First-principles data

Within DFT-r2SCAN, Ga2AlN3 (Imm2) is found to have a lattice thermal conductivity along the most conductive direction at 300 K (BTE, r2SCAN) of 149.86 W/m·K.

Na2InAlSn4 (P21) (temperature: 300) was studied in DFT-r2SCAN, where its lattice thermal conductivity along the most conductive direction at 300 K (BTE, r2SCAN) equals 1.14 W/m·K, its r2SCAN-BTE orientationally averaged lattice thermal conductivity at 300 K in the isotopically pure limit equals 1.02 W/m·K, its four-phonon (4ph) share of scattering among the phonons responsible for heat transport at 300 K from the Peierls–Boltzmann equation in r2SCAN equals 10.1 %, its Λ_50 at 300 K (phonon BTE, r2SCAN) equals 41.7 nm, its κ_ph,a (300 K, r2SCAN BTE) equals 1.01 W/m·K and its κ_lat,b (300 K, BTE, r2SCAN) equals 0.91 W/m·K.